Calculated properties

We ran r²SCAN on NaCrSe2 (space group No. 166) and found that its shear modulus is 35 GPa and its elastic modulus (E) is 85 GPa. We ran anisotropic Eliashberg theory in r²SCAN on ScTi2N2 (space group No. 71) and found that its r2SCAN superconducting critical temperature from the anisotropic Eliashberg equations is 4.9 K. When SrPb2(BO3)2 (space group No. 147) is calculated with r²SCAN+rVV10 with the gap of HSE06, with independent particles, the thin-film extinction coefficient (k) at λ = 365 nm is 0.00 and the film refractive index at 365 nm is 2.00. We ran r²SCAN on Sc3MgC4 (space group Immm) and found that its volume is 12.1 Å³ per atom.